Simulation summary

Task: estimate the HSE06+D3(BJ) result for Lu₂IClBr₄ (space group P1) (at the lattice parameters of In₂IClBr₄) (remark: without LO-TO splitting).
Answer: highest zone-center phonon 252 cm-1

Task: estimate the HSE06 result for Ba₄PtP (space group P2/m) (+1% equibiaxial strain in (010), other strain components zero) (remark: without LO-TO splitting).
Answer: highest zone-center phonon 204 cm-1

Task: estimate the PET-OMat-S (machine-learned potential) result for ZrNiGe half-Heusler (biaxially strained by -1.5% in the (001) plane) (remark: without LO-TO splitting).
Answer: highest zone-center phonon 255 cm-1

Q: What does PET-OMAD-S (machine-learned potential) give for MgHfIrTl (space group F-43m) (remark: without LO-TO splitting)?
A: The highest zone-center phonon is 271 cm-1.

Task: estimate the PBEsol result for tetragonal copper nitroprusside (FeCuC₅N₆O) (+2.4% equibiaxial strain in (001), other strain components zero) (remark: without LO-TO splitting).
Answer: highest zone-center phonon 2195 cm-1

Task: estimate the PBEsol result for MgZnHfTiN₄ (space group P2/m) (remark: without LO-TO splitting).
Answer: highest zone-center phonon 686 cm-1

Task: estimate the MACE-MPA-0 (machine-learned potential) result for BaRuP (space group P4/nmm) (remark: without LO-TO splitting).
Answer: highest zone-center phonon 319 cm-1

Task: estimate the HSE06 result for NbZn₂Ga (space group P4/mmm) (uniaxially strained by -0.75% along [100]) (remark: without LO-TO splitting).
Answer: highest zone-center phonon 252 cm-1

Task: estimate the PET-MAD-S 1.6 (machine-learned potential) result for Ga₃N₂As (space group P3m1) (biaxially strained by -2% in the (101̄0) plane) (remark: without LO-TO splitting).
Answer: highest zone-center phonon 691 cm-1

Task: estimate the MACE-MPA-0+D3(BJ) (machine-learned potential) result for In3AsS3 (space group Cm) (remark: without LO-TO splitting).
Answer: highest zone-center phonon 332 cm-1

Task: estimate the MACE-MPA-0 (machine-learned potential) result for Eu₂FeH₆ (space group Fm3̄m) (biaxially strained by -0.5% in the (001) plane) (remark: without LO-TO splitting).
Answer: highest zone-center phonon 1619 cm-1

Task: estimate the HSE12s result for Y2FeZnC (space group P4/mmm) (+3.6% uniaxial strain along [110]) (remark: without LO-TO splitting).
Answer: highest zone-center phonon 706 cm-1

Q: What does r2SCAN+D3(BJ) give for Pd3TeS2Se3 (space group P3m1) (remark: without LO-TO splitting)?
A: The highest zone-center phonon is 294 cm-1.

Q: What does HSE06 give for Ba₂Cd₂As₂O (space group I4/mmm) (at the lattice parameters of Ba₂Mg₂As₂O) (remark: without LO-TO splitting)?
A: The highest zone-center phonon is 449 cm-1.

Task: estimate the SevenNet-0 (machine-learned potential) result for BaLaTe2 (space group R-3m) (+1% biaxial strain in the (0001) plane) (remark: without LO-TO splitting).
Answer: highest zone-center phonon 96 cm-1

Q: What does r2SCAN give for Sc₂Te (space group I4/mmm) (biaxially strained by +3% in the (001) plane) (remark: without LO-TO splitting)?
A: The highest zone-center phonon is 265 cm-1.

Q: What does GFN1-xTB (tight binding) give for In₆NP₄As (space group P3m1) (remark: without LO-TO splitting)?
A: The highest zone-center phonon is 406 cm-1.

Task: estimate the PBEsol result for Li₂PtO₃ (space group C2/m) (under 10 GPa pressure) (remark: without LO-TO splitting).
Answer: highest zone-center phonon 628 cm-1

Q: What does PBEsol give for SnGe₅N₈ (space group F4̄3m) (remark: without LO-TO splitting)?
A: The highest zone-center phonon is 880 cm-1.

Q: What does SevenNet-l3i5 (machine-learned potential) give for MoPt₂Au₂ (space group P3̄m1) (remark: without LO-TO splitting)?
A: The highest zone-center phonon is 191 cm-1.

Task: estimate the PBEsol result for InGa2BSb4 (space group Pm) (remark: without LO-TO splitting).
Answer: highest zone-center phonon 484 cm-1

Task: estimate the MACE-MPA-0 (machine-learned potential) result for Nb₅Ni (space group Cmmm) (remark: without LO-TO splitting).
Answer: highest zone-center phonon 207 cm-1

Q: What does MACE-MPA-0+D3(BJ) (machine-learned potential) give for C₆N₆O₃ (space group P6₃/m) (under 4 GPa pressure) (remark: without LO-TO splitting)?
A: The highest zone-center phonon is 2234 cm-1.

Q: What does r2SCAN give for In₄NSb₃ (space group Pmm2) (remark: without LO-TO splitting)?
A: The highest zone-center phonon is 474 cm-1.

Q: What does LDA give for GeC2O4 (space group C2/c) (remark: without LO-TO splitting)?
A: The highest zone-center phonon is 1695 cm-1.

Q: What does PBEsol give for KMgCuS₂ (space group P2/c) (under 1.5 GPa pressure) (remark: without LO-TO splitting)?
A: The highest zone-center phonon is 426 cm-1.

Q: What does MACE-MPA-0 (machine-learned potential) give for Ag₂PbSiTe₄ (space group I4̄2m) (at the lattice parameters of Ag₂CdSiTe₄) (remark: without LO-TO splitting)?
A: The highest zone-center phonon is 325 cm-1.

Task: estimate the r2SCAN result for Rh₂AgGe (space group P4/mmm) (remark: without LO-TO splitting).
Answer: highest zone-center phonon 266 cm-1

Task: estimate the PET-MAD-S 1.6 (machine-learned potential) result for LaAg3Si2 (space group Cmmm) (remark: without LO-TO splitting).
Answer: highest zone-center phonon 253 cm-1

Q: What does LDA give for SrAuH₃ (space group R3m) (remark: doubtful: it relaxed to a cell whose proportions differ from the given one's by over 8%; without LO-TO splitting)?
A: The highest zone-center phonon is 1711 cm-1.

Q: What does HSE06+D3 give for Zr₃S₂Se₄ (space group R3) (remark: without LO-TO splitting)?
A: The highest zone-center phonon is 313 cm-1.

Q: What does rVV10 give for As₃PS₆ (space group Pm) (remark: without LO-TO splitting)?
A: The highest zone-center phonon is 412 cm-1.